DFT results

- Si solute atom at the [1-10]-axis Σ11 symmetric tilt CSL boundary on the (113) plane of fcc Rh, lowest-energy site, one solute atom per 0.84 nm²: DFT (r2SCAN) d_min(Si-Rh) at the Si solute 2.42 angstrom, Si solute charge from Bader analysis 0.76 e, silicon solute atomic volume from Voronoi analysis 13.4 Å³
- Si at the Rh/α-Al2O3 coincidence phase boundary, (111) plane of Rh against the Al-terminated (0001) plane of α-Al2O3, most stable solute position, Γ = 1/0.75 atoms/nm², 3:1 interface supercell, twisted by 30°, Al2O3 lattice strained -2.2% and -2.2%: DFT (r2SCAN) (remark: an idealized interface, with no sites tried inside the Al2O3; the host has moments that may be an artifact) d_min(Si-Rh) at the Si solute 2.58 angstrom, Si solute charge from Bader analysis 0.75 e, silicon solute atomic volume from Voronoi analysis 13.1 Å³